When Si–O bond cleavage in SiH(OH)₂–OSiH₃ (HSQ cluster model) by HF in aqueous solution (3 added explicit waters, c(etchant) = 1 mol/L, along the associative path) is calculated with ωB97M-V/C-PCM//B3LYP-D4 (remark: this method missed its lab check), the Gibbs energy of the reactant complex relative to the separated reactants (25 °C) is 23.2 kJ/mol, the Gibbs energy of the first transition state relative to the separated reactants (Si-F forms and H transfer, 25 °C) is 60.2 kJ/mol, the Gibbs energy of the first intermediate relative to the separated reactants (adduct, 25 °C) is 47.5 kJ/mol, the Gibbs energy of the second intermediate relative to the separated reactants (adduct, 25 °C) is 32.8 kJ/mol and the Gibbs energy of the product complex relative to the separated reactants (25 °C) is 12.3 kJ/mol.